Simulation summary

We ran PBE on PbSc2SrO6 in P4/mmm (at 9 GPa) and found that its density of states N(E) averaged over approximately EF ± 0.2 eV is 0.976 states/eV per atom. We ran vdW-DF2 on TaTiC2 in R-3m and found that its density of states N(E) averaged over approximately EF ± 0.2 eV is 0.327 states/eV per atom. We ran PBE on Al2Ti5C3 MAX phase and found that its density of states N(E) averaged over approximately EF ± 0.2 eV is 0.343 states/eV per atom. We ran PBE on Pt3Fe3TaSc in P-4m2 and found that its density of states N(E) averaged over approximately EF ± 0.2 eV is 0.595 states/eV per atom, its spin polarization near the Fermi level is -85.33 % and its largest local spin magnetic moment μ_spin is 2.270 μ_B. When Pb2Cu5Ag in Amm2 is calculated with PBE, the density of states N(E) averaged over approximately EF ± 0.2 eV is 0.306 states/eV per atom. We ran PBE on RuHfPb2O6 in I4/m and found that its density of states N(E) averaged over approximately EF ± 0.2 eV is 0.289 states/eV per atom, its spin polarization near the Fermi level is -95.81 % and its largest local spin magnetic moment μ_spin is 1.044 μ_B. We ran SCAN on NiPtCo2 in C2/m and found that its density of states N(E) averaged over approximately EF ± 0.2 eV is 0.844 states/eV per atom, its ⟨vF⟩ is 3.621 10⁵ m/s, its spin polarization near the Fermi level is -62.44 % and its largest local spin magnetic moment μ_spin is 1.989 μ_B. When Mn3Co4Ni in Amm2 is calculated with rSCAN, the density of states N(E) averaged over approximately EF ± 0.2 eV is 1.587 states/eV per atom. When Pt3PdSiGe3 in Pm (+1.6% biaxial strain in the (010) plane, other dimensions held) is calculated with PBEsol, the density of states N(E) averaged over approximately EF ± 0.2 eV is 0.261 states/eV per atom, the strain energy is 8.493 meV atom⁻¹ and the average in-plane stress (σxx + σyy)/2 (tensile > 0) is 5.405 GPa. When FeCO3 in R-3c (at 5 GPa) is calculated with LAK, the density of states N(E) averaged over approximately EF ± 0.2 eV is 0.765 states/eV per atom, the spin polarization near the Fermi level is -100 % and the largest local spin magnetic moment μ_spin is 3.680 μ_B. In the lab, FeCO3 (calcite type, R-3c) at ambient pressure shows an ordered moment of 5 μB (for Fe, neutron diffraction). When Ti2CH in R-3m is calculated with r2SCAN, the density of states N(E) averaged over approximately EF ± 0.2 eV is 0.547 states/eV per atom and the ⟨vF⟩ is 3.483 10⁵ m/s. We ran PBEsol on Ti3NiSi4 in Pm (+1.5% uniaxial strain along [001]) and found that its density of states N(E) averaged over approximately EF ± 0.2 eV is 0.603 states/eV per atom. When ZrHf in P-6m2 (at 4.5 GPa) is calculated with PBE, the density of states N(E) averaged over approximately EF ± 0.2 eV is 0.890 states/eV per atom and the ⟨vF⟩ is 3.092 10⁵ m/s. When 4H-Au in P63/mmc is calculated with r2SCAN, the density of states N(E) averaged over approximately EF ± 0.2 eV is 0.271 states/eV per atom and the ⟨vF⟩ is 14.09 10⁵ m/s. When CuCo in P-6m2 (-1.6% biaxial strain in the (11-20) plane) is calculated with WC, the density of states N(E) averaged over approximately EF ± 0.2 eV is 0.930 states/eV per atom, the ⟨vF⟩ is 3.403 10⁵ m/s, the spin polarization near the Fermi level is -64.24 % and the largest local spin magnetic moment μ_spin is 1.611 μ_B. When HfWO4 in Cmmm is calculated with PBEsol, the density of states N(E) averaged over approximately EF ± 0.2 eV is 0.754 states/eV per atom.